First-principles data

rhombohedral ordered Ga0.5Al0.5Se (R3m), gap: HSE06, wavelength: 589, thickness: 500
functional: r2SCAN with independent particles and HSE06's gap, where absorption reaches 1 per μm
remark: by direct transitions alone, 0.59 eV above the indirect gap
absorption onset (α = 1 μm⁻¹): 2.44 eV

double perovskite Ba2MgMoO6, gap: G0W0, wavelength: 589, thickness: 500
functional: r2SCAN with independent particles and G0W0's gap, where absorption reaches 1 per μm
remark: by direct transitions alone, 0.31 eV above the indirect gap
absorption onset (α = 1 μm⁻¹): 4.10 eV

cubic perovskite cesium calcium fluoride, gap: G0W0, wavelength: 157, thickness: 500
functional: r2SCAN with independent particles and G0W0's gap, where absorption reaches 1 per μm
absorption onset (α = 1 μm⁻¹): 11.30 eV

orthorhombic arsenic dioxide (Pnma)
functional: r2SCAN with independent particles and G0W0's gap, where absorption reaches 1 per μm
remark: by direct transitions alone, 0.15 eV above the indirect gap
absorption onset (α = 1 μm⁻¹): 6.91 eV